crystal & symmetry & functional & result \\
\hline
Co7ZnO8 & Cm & PBE+U & heat of formation -1.36 eV per atom \\
Nb4GeC3 & P-43m & PET-OMat-S (machine-learned potential) & C11 185.2 GPa; C12 134.3 GPa; C44 -98.65 GPa \\